First-principles data

crystal, case, theory, remark, number of contacts per unit area between film Zr and electrode Ru atoms [per nm²], minimum distance between Zr in the film and Ru in the electrode [Å], average length of interfacial contacts between Zr atoms of the film and Ru atoms of the electrode [Å]
a shorted capacitor of tetragonal (P42/nmc) ZrO2 (100) between O-ended RuO2(100) electrodes, "8 cation planes thick, clamped to the polar phase's lattice, pseudocubic indices, fourfold axis in the plane along the polar phase's long axis, rutile RuO2 strained to fit the film, single domain, at the wider of its two interfaces", r²SCAN+rVV10, not checked against measurements; an electrode reconstructed; an interface reacted, 15.0, 2.87, 3.34